O adsorbed on clean Al(110), coverage 4.4 nm⁻², 0.90 nm² supercell / r2SCAN+rVV10 (remark: a rebuilt layer, which a real surface needn't reach; from a provisional projection) / average O–Al ICOHP of added O bonded to 3 Al: -5.16 eV / mean ICOBI per O–Al bond, added O with 3 Al neighbours: 0.51